r2SCAN+rVV10 predicts that fluorinated anatase TiO2(101), with 5.2 terminal F and 5.2 bridging F per nm², after adsorbing 3.4 HF per nm² (simulation cell with a 1.16 nm² cross-section parallel to the surface) (remark: a rebuilt layer, which a real surface needn't reach; from a provisional projection) has an avg. ICOHP of intact Ti–F/Ti–O back bonds, before modification, surface Ti binding 1 added F of -4.16 eV and an average ICOHP per intact back bond to F or O on the modified surface, for surface Ti coordinated by 1 added F of -4.42 eV.